Simulation summary

When a Ga atom (bonded to 4 O; 2.66 Å from the defect) at an O vacancy holding one H (charge +1; as H on metal; the missing O was bonded to 1 In and 2 Ga; nearest metals Ga at 1.7 Å, In at 2.2 Å, Ga at 2.4 Å, Ga at 2.7 Å and Ga at 3.5 Å) in amorphous indium-gallium oxide (3:1 In:Ga) is calculated with HSE06 on r²SCAN geometries (remark: such values missed their lab check; a learned potential made the glass), the ⁷¹Ga QCC (C_Q) is -9.0 MHz.
When the elementary step Ru(acac)2* + O* → Ru(CH3C(O)CHC(CH2)O)(acac)* + OH* over Ru(10-15) (acac: acetylacetonate) is calculated with harmonic transition-state theory on optB88-vdW//rev-vdW-DF2 (remark: the same calculation in rev-vdW-DF2 missed its lab check on barriers; the barrier may be too low, as DFT didn't follow the whole path), the log10 of the forward rate constant in s⁻¹ at 200 °C, per site at unit coverages is -2.8, the log10 of the forward rate constant in s⁻¹ at 300 °C, per site at unit coverages is -0.2, the log10 of the forward rate constant in s⁻¹ at 400 °C, per site at unit coverages is 1.7 and the log10 of the site-normalized backward rate constant in s⁻¹ at unit coverages, 300 °C is -2.2.